{"formula": "thermal atomic layer deposition of W on W(110) from WBr5 and Si2H6, with WBr5 dosed first", "case": "doses: 10 Pa for 2 s then 100 Pa for 10 s, with 5 s purges", "xc": "a mean-field microkinetic model on r2SCAN+rVV10//rev-vdW-DF2 (worse than guessing on published processes)", "remark": "this model missed its lab check; self-limited growth", "net growth per cycle (GPC) of W at 300 °C [atoms/nm²]": 9.1, "net growth per cycle (GPC) of W at 400 °C [atoms/nm²]": 9.7}